Within r²SCAN ΔSCF on r²SCAN+rVV10 geometries, a C atom (bonded to 3 H and N) of intact adsorbed MeNH2 on bare C54-TiSi2(001) (coverage 0.64 per nm²) (remark: not checked against measurements; the thin slab distorts; the surface is metastable, as it has a lower form) is found to have a core-level C 1s binding-energy shift (relative to C bonded to 3 H and N in gaseous MeNH2, after adding the adsorbate-free surface's work function) of -1.14 eV, an initial-state part of the C 1s shift (relative to C bonded to 3 H and N in gaseous MeNH2, after adding the adsorbate-free surface's work function) of 1.22 eV and a final-state (screening) part of the C 1s shift (relative to C bonded to 3 H and N in gaseous MeNH2, after adding the adsorbate-free surface's work function) of -2.36 eV. A C atom (bonded to 3 H and Si; one of 3 alike) of intact adsorbed SiHMe3 on pristine (001) facet of m-HfO2 (surface concentration Γ = 0.95 nm⁻²) was studied in PBEsol ΔSCF on r²SCAN+rVV10 geometries (remark: not checked against measurements; the surface is metastable, as it has a lower form; at best metastable, as a reacted form is lower), where its core-level C 1s binding-energy shift (relative to C bonded to 3 H and Si in gaseous SiHMe3) equals -0.06 eV.